Simulation summary

When a surface Co atom (bonded to 9 Co, and to O of the adsorbate; 0.1 Å above the adsorbate-free surface's top heavy atom; one of 2 alike) beside intact adsorbed acetone on clean Co(0001) surface (adsorbate coverage of 1.19 per nm²) is calculated with r2SCAN+rVV10, the shortest bond length Co-Co is 2.42 Å, the longest bond length Co-Co is 2.56 Å and the bond length Co-O (to the adsorbate) is 2.02 Å.